Calculated properties

Compound & Space group & Case & observed & Theory & Result \\
\hline
NiCu4Al5 & Cm & (010) surface, 6.1 Å film & - & r2SCAN meta-GGA & electron work function 4.8 eV \\
ilmenite-type ZnGeO3 & R-3 & - & a = 4.957, c = 13.86 Å (ilmenite type, high-pressure phase) & DFT (PBE) & cell length a 5.042 Å; lattice parameter c 14.06 Å; density ρ 5.989 g/cm3; average nearest-neighbor distance 1.928 Å; min. internuclear distance 1.906 Å \\
NaLiO₄ & P2/m, No. 10 & - & - & DFT (PBEsol) & mean atomic volume 11 Å³/atom \\
PdCu₇ & Pmmm, No. 47 & - & - & WC & density of electronic states g(E) within roughly 0.4 eV on either side of the Fermi level 0.295 states/eV per atom \\